The Si_Ga–O_P center in zinc blende GaP (charge +1, spin 1/2, about Cs symmetry, nucleus: P with 4 Ga at 2.33 to 2.38 Å, 2.33 Å from the atom with the most spin, mean of 2 alike) was studied in DD-PBE0 on HSE06 geometries (remark: this charge is never the stable one; the isotropic part lacks core polarization), where its isotropic ³¹P hyperfine coupling a equals 27.5 MHz and its axial ³¹P hyperfine coupling b (A∥ = a + 2b) equals 9.68 MHz.
Within hybrid DFT (HSE06), the v_P–Si_In center in cubic InP in No. 216 (charge +1, spin 1/2, about Cs symmetry, nucleus: P with 4 In at 2.55 to 2.57 Å, 6.28 Å from the atom with the most spin, mean of 2 alike) (remark: the isotropic part lacks core polarization) is found to have an isotropic ³¹P hyperfine coupling a of 32.3 MHz and an axial ³¹P hyperfine coupling b (A∥ = a + 2b) of 6.02 MHz.